Calculations on a V3C(100) slab (Pnma, no. 62) (film thickness 8.2 Å) with r²SCAN yield a mean nearest-neighbour (NN) spacing of 2.100 angstrom, a slab thickness d between the centres of the outermost atoms of 7.276 angstrom and a minimum distance between any two atoms of 2.046 angstrom.
Calculations on the (11-20) surface of Sc2Zr3Zn2 (R3m) (7.2 Å film) with HSE yield a calculated electronic band gap of 0.0 eV.
With GGA-PBEsol, we obtain for Ca2Pd6As3 (P-62m) an electronic density of states near the Fermi level (within about 0.4 eV) of 0.362 states/eV per atom, a G_VRH of 35.99 GPa, a VRH Young's modulus of 97.54 GPa, an elastic tensor component C11 of 159.8 GPa, an elastic tensor component C12 of 98.11 GPa and an elastic tensor component C13 of 79.85 GPa.
Calculations on an atomically thin sheet of HfTeSe4 (P2/m, no. 10) (4-layer slab) with HSE06+D3(BJ) yield a CBM depth below vacuum of 4.5 eV.
Calculations on LaAuSTe (R-3m) with optB86b-vdW yield an electronic density of states near the Fermi level (within about 0.2 eV) of 0.029 states/eV per atom.
Calculations on an atomically thin sheet of Sc2PTe2 with N12-SX (remark: doubtful) yield an electron work function of 5.6 eV.
With r2SCAN-L, we obtain for a BaBF5(100) slab (Pmn2_1, no. 31) (film thickness 12.4 Å) a calculated electronic band gap of 6.9 eV.
With rVV10, we obtain for Ag2BrCl3 (Pm, no. 6) a lowest Γ-point phonon frequency excluding acoustic modes (imaginary reported as negative) of 31.97 1/cm.